Computed values

We ran r²SCAN+rVV10 on AuCu2Pt in F-43m (remark: doubtful: it includes the strain energy of another functional's geometry) and found that its formation energy from the elements is 0.02 eV/atom.
When KMgScN2 in P-4m2 is calculated with PBEsol, the lowest zone-centre optic mode frequency (negative when imaginary) is 52.46 cm^-1, the mean high-frequency relative permittivity is 4.705, the long-wavelength index of refraction (isotropic average) is 2.169 and the optical anisotropy Δn (n_e − n_o) is -0.419.